## gas-phase reaction Sn(NEtMe)4 → Sn(NHMe)(NEtMe)3 + C2H4
ωB97M(2)//PBE0-D3(BJ) results
remark: not checked against measurements
ΔH_rxn at 298 K: 82.6 kJ/mol

## reaction RhCl(CO)2* + O* → RhCl(CO)* + CO2* on Rh(111) precovered with 9.9 O per nm², lateral cell area: 1.01 nm²
r2SCAN+rVV10//rev-vdW-DF2 results
remark: the same calculation in rev-vdW-DF2 missed its lab check on clean surfaces' barriers; the layer rearranges into a higher form than its reference, and a lower one may exist; the search may have missed a lower arrangement of the layer; the barrier may be too low, as DFT didn't follow the whole path; DFT didn't follow the whole path; the slab's lower magnetic state isn't used
E_act vs. separately adsorbed reactants: 1.21 eV

## α-cristobalite SiO2(101) slab with single (Q3) silanols at a coverage of 4.9 nm⁻², Hf atom (in C6H20HfN3O3Zr; bonded to 2 O and 3 N) of the adsorbed product of the step Zr-O-H* + Hf(NMe2)4 → Zr-O-Hf(NMe2)3* + HNMe2 (earlier: ZrCl4 binds at O-H and loses Cl as HCl, then H2O replaces the grafted group's Cl with OH, releasing HCl (three times)), at a coverage of 0.61/nm²
r2SCAN ΔSCF on r2SCAN+rVV10 geometries results
remark: not checked against measurements; the product may have lower forms; less sure for a transition metal in a compound
Hf 4f7/2 BE shift vs. Hf coordinated by 4 N in a free TDMAH molecule: 0.60 eV
initial-state part of the Hf 4f7/2 shift (relative to Hf bonded to 4 N in gaseous Hf(NMe2)4): 1.08 eV
final-state (screening) part of the Hf 4f7/2 shift (relative to Hf bonded to 4 N in gaseous Hf(NMe2)4): -0.48 eV

## freestanding (110)-oriented tetragonal ZrO2 (P42/nmc) thin film with a thickness of 2 cation layers, Miller indices referred to a 3.6 × 3.6 × 5.2 Å cell, 2 H2O adsorbed per 26 Å² surface cell on each side
one-shot HSE06 on r2SCAN+rVV10 orbitals and geometries results
remark: not checked against measurements; sensitive to the arrangement of H; the k-mesh can miss a band edge
electron affinity E_vac − EC (bulk EC, avg. of both faces): 0.97 eV

## one Bi atom on free-standing monolayer 1H-WS2 with two neighbouring S vacancies in the upper face, at the transition state for passing through
r2SCAN+rVV10 results
z coordinate relative to the sheet's mid-plane: -0.62 Å
Bader charge on the Bi atom: 0.64 e
atomic moment of bismuth by Hirshfeld analysis: 0.07 μ_B
net spin moment: 1 μ_B
shortest Bi–S distance d_min: 2.45 Å
shortest Bi–W distance d_min: 2.60 Å

## vacancy of B in free-standing monolayer h-BN
r2SCAN+rVV10 results
remark: the conduction band edge is a weakly bound state; such values missed their lab check
acceptor level (0/−1) below Ec: 3.48 eV
double acceptor level (−1/−2) below Ec: -0.36 eV

## gaseous SiHCl2I, name: dichloroiodosilane
B2GP-PLYP-D3(BJ)//ωB97X-D3(BJ) results
remark: not checked against measurements
electron affinity (adiabatic): 0.90 eV
vertical detachment energy (VDE) of the anion: 2.57 eV

## Cl⁻ formation from gaseous TiCl3(OSiH3) by electron-induced ion-pair dissociation, leaving TiCl2(OSiH3)⁺
ωB97M-V//ωB97X-D3(BJ) results
remark: not checked against measurements
reaction threshold energy from thermochemistry at 0 K: 8.66 eV

## AlN(0001) with 75% of the surface Al atoms bearing NH2 and 25% bearing NH3, acetylacetone (enol) adsorbed, slab cell with a surface area of 1.00 nm²
rev-vdW-DF2//r2SCAN+rVV10 results
remark: not checked against measurements; the polar slab has an unscreened field
adsorption energy for molecular (undissociated) adsorption, negative if favorable: -0.52 eV

## amorphous WO3 with 4.1 × 10¹⁴ OH/cm² (model of W native oxide), reaction Ru(acac)2(CO)2 → Ru(acac)(CO)2* + acac* (Ru(acac)2(CO)2 = bis(acetylacetonato)dicarbonylruthenium), surface cell area 1.46 nm², p = 10 Pa
transition-state theory on r2SCAN+rVV10 results
remark: this method missed its lab check on sticking probabilities; one patch of a glass that a learned potential made; the product can fall back, so it assumes a further step that takes 1 s; with estimated vibrations
log10 of the net rate per site in s⁻¹ at 150 °C, for this reaction in the absence of competing ones: -16.8
log10 of the net rate per site in s⁻¹ at 250 °C, for this reaction in the absence of competing ones: -15.0
log10 of the net rate per site in s⁻¹ at 350 °C, for this reaction in the absence of competing ones: -15.1
log10 of the net rate per site in s⁻¹ at 450 °C, for this reaction in the absence of competing ones: -15.3

## clean TiN(100) versus NH2/NH-terminated amorphous Si3N4 (4.3 and 4.3 nm⁻², respectively), initial uptake of (1-ethyl-1,4-cyclohexadiene)(ethylbenzene)ruthenium after the inhibitor pyridine (100 Pa; a layer with a one-molecule gap in each cell wherever it stays), precursor pressure at the surface 10 Pa
transition-state theory on rev-vdW-DF2//r2SCAN+rVV10 (no better than guessing on published processes) results
remark: this method missed its lab check on sticking probabilities; first steps on ideal surfaces, not a film's selectivity; one patch of a glass that a learned potential made; the limits are for a further step that takes 1 s or no time; the slab has a lower form; this approach missed its lab check on selectivity; uptake on Si3N4 is rough; uptake on TiN(100) may be too low
lower bound on log₁₀(r_TiN(100)/r_Si3N4) at 150 °C: -38.8
lower bound on log₁₀(r_TiN(100)/r_Si3N4) at 250 °C: -31.1
lower bound on log₁₀(r_TiN(100)/r_Si3N4) at 350 °C: -25.9
upper estimate of the log10 relative uptake rate, TiN (100) versus Si3N4, at 150 °C: -32.7
upper estimate of the log10 relative uptake rate, TiN (100) versus Si3N4, at 250 °C: -26.9
upper estimate of the log10 relative uptake rate, TiN (100) versus Si3N4, at 350 °C: -23.0

## gas-phase dissociative electron attachment e⁻ + AlBr3(NCMe) → AlBr2(NCMe) + Br⁻, NCMe: acetonitrile
PBE0-D3(BJ)//ωB97X-D3(BJ) results
remark: not checked against measurements
reaction threshold energy from thermochemistry at 0 K: 1.16 eV

## F-terminated Si0.5Ge0.5(100)-(2×1) surface with one F per dimer atom, etch step (*Ge)(*GeF)(*Si)SiF + H(g) → (*Ge)(*Si)SiHF + *GeF• (H• breaking the Si-Ge dimer bond, from the Si side), initial bond lengths at one Si site: Si–F 1.59 Å, Si–Si 2.36 Å, Si–Ge 2.39 and 2.47 Å, cell area 1.22 nm²
HSE06-D3(BJ)//r2SCAN+rVV10 results
remark: not checked against measurements; one random arrangement of the alloy
reaction energy referenced to the separated reactants: -1.78 eV

## neutral Si–O bond hydrolysis in Si(OSiH3)2(OCH3)–OSiH3 (SiO2 cluster model) in water, neat H₂O, associative path, 3 added explicit H₂O
ωB97M-V/C-PCM//B3LYP-D4 results
remark: this method missed its lab check
product-complex free energy at 25 °C, referenced to the free reactants: 33.9 kJ/mol

## diamond cubic Si (space group Fd-3m, cubic), substitutional boron adjacent to substitutional platinum, charge +1, C3v symmetry, atom: the defect's B, with 3 Si and 1 Pt as neighbours
DFT-r2SCAN results
largest principal self-force constant with all other atoms frozen: 12.2 eV/Å²
on-site force constant along the intermediate principal axis (all other atoms fixed): 11.9 eV/Å²
on-site force constant along the softest direction (all other atoms fixed): 8.03 eV/Å²

## adsorbed Al(Me-amd)(C2H5) on IrAl(110) with Al/Ir termination, Me-amd: N,N'-dimethylacetamidinate
rev-vdW-DF2 results
total net Bader charge summed over the adsorbate atoms: 0.57 e
adsorption-induced work function shift Δφ for a surface area of 1.02 nm² per adsorbate: -1.42 eV
largest harmonic frequency of the adsorbed species: 3073 1/cm